1. non-crystalline SiO$_2$ with 4.1 surface OH groups per square nanometer, reaction MoOF4 → MoOF3* + F* at a full inhibitor layer of acetic acid (bound by AcOH + OH* → C2H3O2* + H2O; 3.4 per nm²), less one molecule per cell,, 1.45 nm² surface unit cell: optB88-vdW//r2SCAN+rVV10 (remark: not checked against measurements; one patch of a glass that a learned potential made; the slab has a lower form) transition-state energy (relative to the separated reactants) 0.43 eV, activation barrier (from the adsorbed state) 1.44 eV, shift of the transition-state energy by the inhibitor (inhibited less uninhibited surface, each at its best site) 0.66 eV, reaction energy (from the separated reactants to the adsorbed products) 0.08 eV